Simulation summary

We ran PBEsol at r²SCAN's lattice on a complex of the H interstitial and substitutional Ag on the Zn site (H$_{i}$–Ag$_{Zn}$) in zinc-blende ZnS (F$\bar{4}$3m, No. 216) (0 charge state, C_3v configuration) and found that its bond length r(H–S) at the defect centre (64-site cell, one-point Brillouin-zone sampling) is 1.394 angstrom.